First-principles data

- Sn3AlNi4La2 (#115): r²SCAN ω_p 3.92 eV, RMS Fermi velocity 4.02 ×10⁵ m/s, λ × ρ_0 14.1 ×10⁻¹⁶ Ω m², lowest plasma frequency ω_p 2.96 eV, highest plasma frequency ω_p in any direction 4.32 eV, resistivity–mean free path product along the best axis 11.3 ×10⁻¹⁶ Ω m²